DFT results

Al0.875Ga0.125As0.9375P0.0625/In0.0625Al0.4375Ga0.5As0.1875P0.8125 on GaAs(001) / HSE06 + SOC / conduction band offset Ec(In0.0625Al0.4375Ga0.5As0.1875P0.8125) − Ec(Al0.875Ga0.125As0.9375P0.0625): -0.118 eV / valence band offset Ev(Al0.875Ga0.125As0.9375P0.0625) − Ev(In0.0625Al0.4375Ga0.5As0.1875P0.8125): -0.031 eV / theoretical band gap Eg of Al0.875Ga0.125As0.9375P0.0625: 1.982 eV / theoretical band gap Eg of In0.0625Al0.4375Ga0.5As0.1875P0.8125: 1.833 eV
R-3m SrSn2As2(0001) on Pnnm CaCl2(010) / r²SCAN+rVV10 / minimum interfacial distance: 3.36 Å / interface dipole potential step ΔV: -0.33 eV
bilayer MgCu3Cl2(OH)6 / r²SCAN+rVV10 / work of adhesion (Wad): 0.729 J/m² / interfacial shear stiffness: 48.4 GPa/nm / spacing between the closest atomic planes of the two layers: 1.506 Å
Si in place of Ga at the interface of Pd(001) on GaAs(001), 1.56×10¹⁴ per cm² / hybrid DFT (HSE06) (remark: a lone dopant may differ; an idealized interface; the same calculation in r2SCAN failed its lab check on Si and Ge) / electron injection barrier at the contact: 0.71 eV / Schottky barrier height to p-type material, φBp: 0.64 eV